First-principles data

| compound | space group | functional | calculated energy band gap [eV] |
|---|---|---|---|
| AlBi2FeO6 | P4/mmm | DFT-r2SCAN | 0.00 |